Simulation summary

With r²SCAN shifted to the HSE06 gap + SOC, we obtain for Bi2 O7 Ti2 (Ima2, no. 46) a refractive index at 589 nm (along a) of 2.59, a refractive index at 589 nm (along b) of 2.56 and a refractive index at 589 nm (along c) of 2.56. With r²SCAN+U shifted to the HSE06 gap, we obtain for Co1 Ni1 O6 Y2 (R-3, no. 148) a refractive index at 589 nm (across c) of 3.87 and a refractive index at 589 nm (along c) of 3.81.